crystal	symmetry	functional	result
K2SrTeI2	Ibam	r2SCAN+rVV10	m*_DOS,e 0.96 m_0; density of states effective mass of holes mdh 3.38 m_0; minimum energy separation to the next conduction band for states near the CBM 0.02 eV; m*e along the lightest axis 0.36 m_0; electron effective mass in the heaviest direction 1.42 m_0; energy of the lowest opposite-spin conduction state above the conduction band minimum 0.00 eV
LiCuAl2S4	Pc	r2SCAN meta-GGA	m*_DOS,e 0.29 m_0; density of states effective mass of holes mdh 7.71 m_0; minimum energy separation to the next conduction band for states near the CBM 0.52 eV; m*e along the lightest axis 0.25 m_0; electron effective mass in the heaviest direction 0.34 m_0; energy of the lowest opposite-spin conduction state above the conduction band minimum 0.00 eV
LiCuBeAl2S5	P21	r2SCAN meta-GGA	m*_DOS,e 1.70 m_0; density of states effective mass of holes mdh 3.04 m_0; minimum energy separation to the next conduction band for states near the CBM 0.01 eV; m*e along the lightest axis 0.42 m_0; electron effective mass in the heaviest direction 4.35 m_0; energy of the lowest opposite-spin conduction state above the conduction band minimum 0.00 eV
Ba8Bi8AtCl39	P2	r2SCAN, without spin-orbit coupling, at 300 K	m*_DOS,e 2.22 m_0; density of states effective mass of holes mdh 1.12 m_0